transition-state theory on r2SCAN+rVV10 predicts that the reaction EtOH → OEt* + H* (by O-H scission; EtOH = ethanol) on hydroxylated monoclinic ZrO2(-111), with 4.5 bridging OH per nm² (1.33 nm² cell, gas at 10 Pa) (remark: this method missed its lab check on sticking probabilities; a lower path may exist; includes a rearrangement of the surface; with estimated vibrations) has a log10 of the attempt frequency for reaction from the adsorbed state in s⁻¹ at 250 °C of 13.9 and a log10 of the rate constant from the adsorbed state in s⁻¹ at 250 °C of 8.4.
transition-state theory on r2SCAN+rVV10 gives the reaction [C5H9O2]* + MoO2Cl2 → Cl* + [C5H9O2]MoO2Cl at a full inhibitor layer of pivalic acid (bound by tBuCOOH + OH* → C5H9O2* + H2O; 2.8 per nm²), less one molecule per cell, on amorphous SiO2 with 4.1×10¹⁴ OH/cm² (1.45 nm² supercell, gas pressure 10 Pa) (remark: not checked against measurements; one patch of a glass that a learned potential made; the slab has a lower form; with estimated vibrations) a log10 of the attempt frequency for reaction from the adsorbed state in s⁻¹ at 400 °C of 13.2 and a log10 of the rate constant from the adsorbed state in s⁻¹ at 400 °C of 0.5.
transition-state theory on r2SCAN+rVV10 predicts that the reaction [C2H3O2]* + Ru(acac)3 → acac* + [C2H3O2]Ru(acac)2 (Ru(acac)3 = tris(acetylacetonato)ruthenium) at a full inhibitor layer of acetic acid (bound by AcOH + NH2* → C2H3O2* + NH3; 4.3 per nm²), less one molecule per cell, on amorphous Si3N4 with 4.3 NH2 and 4.3 NH per nm² (1.16 nm² cell, gas at 10 Pa) (remark: not checked against measurements; its edge-sharing tetrahedra may be unusually reactive; one patch of a glass that a learned potential made; the slab has a lower form; with estimated vibrations) has a log10 of the attempt frequency for reaction from the adsorbed state in s⁻¹ at 250 °C of 11.6 and a log10 of the rate constant from the adsorbed state in s⁻¹ at 250 °C of -21.9.
transition-state theory on r2SCAN+rVV10 predicts that the reaction SiMe2(tBu)(NMe2) → C8H20NSi* + H* (by C-H scission, with the H going to the surface's N; SiMe2(tBu)(NMe2) = (tert-butyl)(dimethylamino)dimethylsilane) on clean (100) surface of TiN (1.16 nm² supercell, gas pressure 10 Pa) (remark: this method missed its lab check on sticking probabilities; with estimated vibrations) has a log10 of the attempt frequency for reaction from the adsorbed state in s⁻¹ at 250 °C of 13.0 and a log10 of the rate constant from the adsorbed state in s⁻¹ at 250 °C of 3.3.
transition-state theory on r2SCAN+rVV10 predicts that the reaction [C2H5O]* + HfCp(NMe2)3 → NMe2* + [C2H5O]Hf(C5H5)(NMe2)2 (HfCp(NMe2)3 = (cyclopentadienyl)tris(dimethylamido)hafnium) at a full inhibitor layer of ethanol (bound by EtOH → C2H5O* + ½ H2; 4.7 per nm²) on bare Cu(111) (1.48 nm² cell, gas at 10 Pa) (remark: not checked against measurements; an unconfirmed saddle; with estimated vibrations) has a log10 of the attempt frequency for reaction from the adsorbed state in s⁻¹ at 250 °C of 12.7 and a log10 of the rate constant from the adsorbed state in s⁻¹ at 250 °C of 1.1.
transition-state theory on r2SCAN+rVV10 predicts that the reaction SiH4 → SiH3* + H* (opening one of the surface's Si-Si bonds) on 2×1-reconstructed Si(100) with both atoms of each dimer terminated by one Cl apiece (1.18 nm² supercell, gas pressure 10 Pa) (remark: this method missed its lab check on sticking probabilities; with estimated vibrations) has a log10 of the attempt frequency for reaction from the adsorbed state in s⁻¹ at 250 °C of 10.5 and a log10 of the rate constant from the adsorbed state in s⁻¹ at 250 °C of -11.7.
transition-state theory on r2SCAN+rVV10 gives the reaction Ta(NMe2)5 → Ta(NMe2)4* + NMe2* (Ta(NMe2)5 = pentakis(dimethylamido)tantalum) at a full inhibitor layer of butanethiol (bound by BuSH → C4H9S* + ½ H2; 5.7 per nm²), less one molecule per cell, on bare Ru(0001) (1.57 nm² cell, gas at 10 Pa) (remark: not checked against measurements; from a constrained structure, not a true saddle; with estimated vibrations) a log10 of the attempt frequency for reaction from the adsorbed state in s⁻¹ at 250 °C of 9.0 and a log10 of the rate constant from the adsorbed state in s⁻¹ at 250 °C of -51.9.
transition-state theory on r2SCAN+rVV10 predicts that the reaction Mo(NtBu)2(NMe2)2 → Mo(NtBu)(NMe2)2* + NtBu* (Mo(NtBu)2(NMe2)2 = bis(tert-butylimido)bis(dimethylamido)molybdenum) at a full inhibitor layer of butanethiol (bound by BuSH → C4H9* + S* + ½ H2; 2.7 per nm²) on bare W(110) (1.48 nm² cell, gas at 10 Pa) (remark: not checked against measurements; from a constrained structure, not a true saddle; the inhibitors move aside, over an unknown barrier; with estimated vibrations) has a log10 of the attempt frequency for reaction from the adsorbed state in s⁻¹ at 250 °C of 9.2 and a log10 of the rate constant from the adsorbed state in s⁻¹ at 250 °C of -12.3.
transition-state theory on r2SCAN+rVV10 predicts that the reaction O-H* + Ru(EtCp)2 → O-Ru(EtCp)* + EtCpH (Ru(EtCp)2 = bis(ethylcyclopentadienyl)ruthenium) at a full inhibitor layer of acetylacetone (enol) (bound by Hacac + OH* → C5H7O2* + H2O; 2.8 per nm²) on wurtzite CoO(0001) with 5.7 bridging OH per nm² (a model of cobalt's native oxide) (1.40 nm² cell, gas at 10 Pa) (remark: not checked against measurements; a higher saddle may lie on the way; an unconfirmed saddle; other bonds change too; with estimated vibrations) has a log10 of the attempt frequency for reaction from the adsorbed state in s⁻¹ at 250 °C of 13.3 and a log10 of the rate constant from the adsorbed state in s⁻¹ at 250 °C of -26.3.
transition-state theory on r2SCAN+rVV10 gives the reaction N-H* + HfCpCl3 → N-HfCl3* + CpH (HfCpCl3 = trichloro(cyclopentadienyl)hafnium) on AlN(0001) with 3/4 ML NH2 and 1/4 ML NH3 on the top-layer Al atoms (1.00 nm² supercell, gas pressure 10 Pa) (remark: this method missed its lab check on sticking probabilities; the polar slab has an unscreened field; the saddle may be that of another motion; with estimated vibrations) a log10 of the attempt frequency for reaction from the adsorbed state in s⁻¹ at 250 °C of 10.5 and a log10 of the rate constant from the adsorbed state in s⁻¹ at 250 °C of -4.5.
transition-state theory on r2SCAN+rVV10 gives the reaction CoCp2 → Co(C5H5)* + C5H5* (CoCp2 = bis(cyclopentadienyl)cobalt) at a full inhibitor layer of bis(dimethylamino)dimethylsilane (bound by SiMe2(NMe2)2 → SiC6H17N2* + ½ H2; 0.7 per nm²) on bare Co(0001) (1.47 nm² cell, gas at 10 Pa) (remark: not checked against measurements; from a constrained structure, not a true saddle; the inhibitors move aside, over an unknown barrier; with estimated vibrations) a log10 of the attempt frequency for reaction from the adsorbed state in s⁻¹ at 250 °C of 11.2 and a log10 of the rate constant from the adsorbed state in s⁻¹ at 250 °C of 3.9.
transition-state theory on r2SCAN+rVV10 gives the reaction EtOH → OEt* + H* (by O-H scission; EtOH = ethanol) on amorphous Al2O3 with 7.2×10¹⁴ OH/cm² (1.11 nm² supercell, gas pressure 10 Pa) (remark: this method missed its lab check on sticking probabilities; one patch of a glass that a learned potential made; the slab has a lower form; with estimated vibrations) a log10 of the attempt frequency for reaction from the adsorbed state in s⁻¹ at 250 °C of 12.7 and a log10 of the rate constant from the adsorbed state in s⁻¹ at 250 °C of 8.3.
transition-state theory on r2SCAN+rVV10 gives the reaction SiMe3Cl → SiC3H9* + Cl* (SiMe3Cl = chlorotrimethylsilane) on clean Mo(110) surface (1.12 nm² supercell, gas pressure 10 Pa) (remark: this method missed its lab check on sticking probabilities; with estimated vibrations) a log10 of the attempt frequency for reaction from the adsorbed state in s⁻¹ at 250 °C of 12.0 and a log10 of the rate constant from the adsorbed state in s⁻¹ at 250 °C of 8.6.
transition-state theory on r2SCAN+rVV10 predicts that the reaction HfCl4 → HfCl3* + Cl* at a full inhibitor layer of HCOOH (bound by HCOOH + OH* → CHO2* + H2O; 6.7 per nm²) on amorphous HfO2 with 6.7×10¹⁴ OH/cm² (1.19 nm² supercell, gas pressure 10 Pa) (remark: not checked against measurements; from a constrained structure, not a true saddle; one patch of a glass that a learned potential made; other bonds change too; with estimated vibrations) has a log10 of the attempt frequency for reaction from the adsorbed state in s⁻¹ at 250 °C of 13.1.
transition-state theory on r2SCAN+rVV10 predicts that the reaction aniline → NHPh* + H* (by N-H scission) on (0001) facet of hexagonal La2O3 bearing 10.0 hydroxyl (OH) groups per square nanometer (1.20 nm² supercell, gas pressure 10 Pa) (remark: this method missed its lab check on sticking probabilities; includes a rearrangement of the surface; the slab has a lower form; the surface has many forms, and lower ones may exist; with estimated vibrations) has a log10 of the attempt frequency for reaction from the adsorbed state in s⁻¹ at 250 °C of 12.6 and a log10 of the rate constant from the adsorbed state in s⁻¹ at 250 °C of 10.2.
transition-state theory on r2SCAN+rVV10 predicts that the reaction [C5H6N]* + Ru(tmm)(CO)3 → [C5H6N]Ru(tmm)(CO)2* + CO (Ru(tmm)(CO)3 = tricarbonyl(trimethylenemethane)ruthenium) at a full inhibitor layer of pyridine (bound by pyridine + H* → C5H6N*; 1.4 per nm²) on amorphous TiO2 with 4.1×10¹⁴ OH/cm² (1.46 nm² supercell, gas pressure 10 Pa) (remark: not checked against measurements; from a constrained structure, not a true saddle; one patch of a glass that a learned potential made; the reference layer relaxed to a lower form; with estimated vibrations) has a log10 of the attempt frequency for reaction from the adsorbed state in s⁻¹ at 250 °C of 13.4 and a log10 of the rate constant from the adsorbed state in s⁻¹ at 250 °C of -9.8.